Computed values

r2SCAN+rVV10 predicts that a 2D sheet of SnSe (tin(II) selenide) [P2<sub>1</sub>/m, monoclinic] (1L) has a mean distance to the nearest neighbour of 2.677 Å, a height between the outermost atoms of 2.839 Å and a lattice constant a of 4.261 Å.